## SrPtBi2 (Cmmm)
r²SCAN+rVV10 results
plasma energy: 2.93 eV
RMS Fermi velocity: 7.32 ×10⁵ m/s
product of resistivity and mean free path: 45.6 ×10⁻¹⁶ Ω m²
minimum plasma energy ħω_p: 2.66 eV
ħω_p (max): 3.35 eV
product of resistivity and electron mean free path along the most favourable axis: 37.0 ×10⁻¹⁶ Ω m²

## intermetallic TaPd5Zn (P4/mmm, No. 123)
DFT-r2SCAN results
ratio of absorption cross-section to particle volume for a small sphere suspended in water at wavelengths of 400 to 700 nm: 7.3 μm²/μm³
ratio of absorption cross-section to particle volume for a small sphere suspended in water at wavelengths of 700 to 1350 nm: 2.2 μm²/μm³

## Ba2CrNbO6 (Fm-3m)
r²SCAN+U results
elastic modulus c11: 309 GPa
elastic modulus c12: 101 GPa
elastic modulus c44: 114 GPa

## NaTlHfF6 (sodium thallium hafnium fluoride) (P-31c, No. 163)
DFT-r2SCAN results
average Bader charge of Na: 0.91 e
average Bader charge of Tl: 0.93 e
average Bader charge of Hf: 2.89 e
average Bader charge of F: -0.79 e

## Ba2PrRuO6 (barium praseodymium ruthenium oxide) (C2/m, No. 12)
DFT-r2SCAN results
magnitude of C_Q(Ru): 3.51 MHz
highest Ru NQR frequency: 1.05 MHz

## BaCaSi2 (barium calcium silicide) (Amm2, No. 38)
DFT-r2SCAN results
bulk resistivity times mean free path along the axis where the product is largest: 80.5 ×10⁻¹⁶ Ω m²

## YMnCoP2 (yttrium manganese cobalt phosphide) (I-4m2, No. 119)
DFT-r2SCAN results
average Bader volume of Y: 13.9 Å^3
average Bader volume of Mn: 10.8 Å^3
average Bader volume of Co: 11.4 Å^3
average Bader volume of P: 16.7 Å^3

## intermetallic Mg2PdSn2 (I4_1/amd, No. 141)
DFT-r2SCAN results
Fermi-level DOS projected onto Pd 4d orbitals (per eV per Pd atom): 0.060
Fermi-level DOS projected onto Sn 5s orbitals (per eV per Sn atom): 0.051
Fermi-level DOS projected onto Sn 5p orbitals (per eV per Sn atom): 0.25

## intermetallic Fe3Co2Pt4 (C2/m, No. 12)
DFT-r2SCAN results
elastic shear modulus: 79.1 GPa
Young modulus: 211 GPa
Poisson's ratio σ: 0.34
mass per unit volume: 14.6 g/cm^3
hydrostatic bulk modulus: 215 GPa
universal anisotropy index A^U: 1.5

## BaPdSb (barium palladium antimonide) (P-6m2, No. 187)
r²SCAN+rVV10 results
elastic shear modulus: 21.9 GPa
Young modulus: 58.3 GPa
Poisson's ratio σ: 0.33
mass per unit volume: 6.82 g/cm^3
hydrostatic bulk modulus: 55.6 GPa
universal anisotropy index A^U: 0.48

## Cs3NpO2Cl4 (C2/c, No. 15)
DFT-HSE06 results
calculated direct band gap: 4.07 eV

## Ba2ZnAsP (Pmmn, No. 59)
r²SCAN+rVV10 results
n(Ba 5p) per atom summed over filled states: 6.0
Ba 5p-band center vs. VBM (occupied states): -13.60 eV
n(Zn 3d) per atom summed over filled states: 10
Zn 3d-band center vs. VBM (occupied states): -7.61 eV
n(As 4s) per atom summed over filled states: 1.8
As 4s-band center vs. VBM (occupied states): -9.83 eV

## LaGaO3 (lanthanum gallium oxide) (Imma, No. 74)
DFT-r2SCAN results
n(La 5d) per atom summed over filled states: 1.1
La 5d-band center vs. VBM (occupied states): -2.25 eV
n(La 4f) per atom summed over filled states: 0.2
La 4f-band center vs. VBM (occupied states): -1.48 eV
n(Ga 4s) per atom summed over filled states: 0.5
Ga 4s-band center vs. VBM (occupied states): -5.83 eV

## CaNi2Si (calcium nickel silicide) (Pmmn, No. 59)
DFT-r2SCAN results
reflectance at 450 nm: 47 %
reflectance at 550 nm: 56 %
reflectance at 633 nm: 58 %
reflectance at 650 nm: 59 %

## intermetallic BaPtIn4 (Pmma, No. 51)
DFT-r2SCAN results
average Bader charge of Ba: 1.22 e
average Bader charge of Pt: -1.36 e
average Bader charge of In: 0.04 e

## intermetallic Y2Zn3Al (Cm, No. 8)
DFT-r2SCAN results
calculated energy gap: 0.0 eV

## InGa3Sb4 (indium gallium antimonide) (P-43m, No. 215)
r²SCAN+rVV10 results
elastic modulus c11: 81.1 GPa
elastic modulus c12: 38.6 GPa
elastic modulus c44: 38.8 GPa

## Li2HgGa2I6 (lithium mercury gallium iodide) (P-1, No. 2)
r²SCAN+rVV10 results
shortest Hg–Ga bond length: 2.53 Å
shortest Ga–I bond length: 2.62 Å
shortest Li–I bond length: 2.72 Å

## intermetallic Sc4Rh2Au (R-3m, No. 166)
DFT-r2SCAN results
ε_1 at 633 nm: -3.7
imaginary permittivity ε″ at 633 nm: 16

## HgCdZnF6 (mercury cadmium zinc fluoride) (P-31c, No. 163)
DFT-HSE06 results
calculated energy gap: 4.1 eV

## half-Heusler ZrNiSb
DFT-r2SCAN results
ε_1 at 633 nm: 14
imaginary permittivity ε″ at 633 nm: 5.2

## V(SO4)2 (C2/m, No. 12)
r²SCAN+U+rVV10 results
heat of formation: -1.6 eV per atom

## Rb2KScH6 (rubidium potassium scandium hydride) (Fm-3m, No. 225)
r²SCAN + spin-orbit coupling results
spin-orbit-induced spin splitting in the valence band: 0.00 meV
spin-splitting parameter α of the valence band: 0.00 eV Å
conduction-band spin splitting: 0.00 meV
spin-splitting strength α in the conduction band: 0.00 eV Å

## Ru3GaGe2 (ruthenium gallium germanide) (P4/mmm, No. 123)
DFT-r2SCAN results
principal component of the electric field gradient at the gallium site: 0.71 ×10²¹ V/m²
gallium electric field gradient (EFG) asymmetry parameter: 0.00
magnitude of C_Q(Ga): 2.92 MHz
highest Ga NQR frequency: 1.46 MHz
principal component of the electric field gradient at the germanium site: -0.28 ×10²¹ V/m²
germanium electric field gradient (EFG) asymmetry parameter: 0.00